First-principles data

Hf2ZrSe6 (space group P-3m1), neutral missing zirconium atom, supercell size: 36 atoms, reference: pure elements by SevenNet-0 (machine-learned potential) (remark: doubtful: it includes the strain energy of another functional's geometry) => formation energy 6.0 eV
germanium nitride (space group I-43d), neutral missing germanium atom, nitrogen-rich, 28 atoms/cell by RPBE (remark: doubtful: it includes the strain energy of another functional's geometry) => formation energy 6.8 eV
K2TaNbO6 (space group P4/mmm), neutral O vacancy (next to 1 Nb and 1 Ta), 30-atom cell, from the pure elements by MACE-MPA-0+D3(BJ) (machine-learned potential) (remark: doubtful: the cell, or its vacuum, may be too small for this result) => formation energy 5.2 eV
Li5TiP3 (space group P-1), neutral missing titanium atom, supercell size: 36 atoms, reference: pure elements by DFT (PBE) (remark: doubtful: it includes the strain energy of another functional's geometry) => formation energy 5.8 eV
VNiSi (space group F-43m), neutral nickel interstitial, supercell size: 24 atoms, reference: pure elements by DFT (PBE) (remark: doubtful: it includes the strain energy of another functional's geometry) => formation energy 0.1 eV
InGaAl4N6 (space group P3m1), neutral Al vacancy (site 3 of 4), 36-atom cell, from the pure elements by PET-OMat-S (machine-learned potential) => formation energy 8.7 eV
ordered In0.5Ga0.5N (space group P3m1), neutral missing nitrogen atom (next to 3 Ga and 1 In), supercell size: 36 atoms, reference: pure elements by DFT (PBE) (remark: doubtful: it includes the strain energy of another functional's geometry) => formation energy 2.6 eV
CV2 (space group P-3m1), neutral V vacancy, under +2.25% of biaxial strain in the (0001) plane, 27-atom cell, C-rich by DFT (PBEsol) => formation energy 4.0 eV
yttrium niobate (space group P2/c), neutral missing niobium atom, supercell size: 24 atoms, reference: pure elements by DFT (PBEsol) => formation energy 17.2 eV
cubic double perovskite Ba2NaOsO6, neutral missing oxygen atom, supercell size: 30 atoms, reference: pure elements by DFT (PBE) => formation energy 2.7 eV
ordered Al0.75In0.25 (space group I4/mmm), neutral missing indium atom, indium-rich, 36 atoms/cell by r2SCAN meta-GGA => formation energy 0.2 eV
GeSi2N4 (space group Pm), neutral missing silicon atom (site 1 of 4), supercell size: 28 atoms, reference: pure elements by MACE-MPA-0 (machine-learned potential) => formation energy 11.5 eV
IrSi2 (space group Fm-3m), neutral nitrogen interstitial, silicon-rich, 48 atoms/cell by r2SCAN meta-GGA => formation energy 0.9 eV
IrPtNiAl3 (space group P4mm), neutral Al vacancy (next to 6 Al, 4 Ir and 4 Ni), 24-atom cell, from the pure elements by DFT (PBE) (remark: doubtful: it includes the strain energy of another functional's geometry) => formation energy 2.3 eV
CoNiSi4 (space group P4/mmm), neutral nickel-on-cobalt antisite, supercell size: 24 atoms, reference: pure elements by DFT (PBEsol) => formation energy 0.4 eV
zinc silicate-II, neutral missing zinc atom, supercell size: 28 atoms, reference: pure elements by DFT (PBE) => formation energy 6.1 eV
HfPtSi2 (space group Pmc21), neutral missing silicon atom (next to 4 Hf, 2 Pt and 4 Si), supercell size: 32 atoms, reference: pure elements by r2SCAN meta-GGA => formation energy 2.0 eV
Ga2AlP2As (space group P3m1), neutral phosphorus-on-arsenic antisite, supercell size: 24 atoms, reference: pure elements by MACE-MPA-0 (machine-learned potential) => formation energy -0.3 eV
Co3NiSi8 (space group Pmmm), neutral missing silicon atom (next to 3 Co, 1 Ni and 6 Si), supercell size: 24 atoms, reference: pure elements by r2SCAN meta-GGA => formation energy 2.3 eV
Ba2CuO2Te (space group P4/mmm), neutral missing oxygen atom, supercell size: 24 atoms, reference: pure elements by MACE-MPA-0 (machine-learned potential) => formation energy 2.6 eV
omega-phase zirconium, neutral carbon interstitial, supercell size: 36 atoms, reference: pure elements by rev-vdW-DF2 (remark: doubtful: it includes the strain energy of another functional's geometry) => formation energy -1.7 eV
ordered Sn0.5Ge0.5 (space group P3m1), neutral missing tin atom (site 1 of 3), germanium-rich, 24 atoms/cell by DFT (PBEsol) => formation energy 2.5 eV
Cs2PtCl6 (space group Fm-3m), neutral Pt vacancy, 36-atom cell, from the pure elements by DFT (PBE) => formation energy 4.5 eV
ordered Ge0.25Si0.75 (space group R3m), neutral fluorine interstitial, germanium-rich, 28 atoms/cell by DFT-LDA (remark: doubtful: it includes the strain energy of another functional's geometry) => formation energy -2.2 eV